First-principles data

Task: estimate the RPBE on r2SCAN geometries result for interstitial Rh in amorphous W4N (inserted into the largest voids, then relaxed, average over sites) (remark: not checked against measurements; a learned potential made the glass).
Answer: insertion energy relative to bulk Rh 0.39 eV

Q: What does r2SCAN+rVV10 give for polar orthorhombic (Pca21) ZrO2 with Al on 6.25% of the cation sites, Ge on 3.12% of the cation sites and compensating vacancies on 1.56% of the O sites (stress-free, one quasi-random Zr29Al2GeO63 cell) (remark: not checked against measurements; the polar phase is strongly distorted)?
A: The B_VRH is 196 GPa and the shear modulus (Voigt–Reuss–Hill average) is 79 GPa.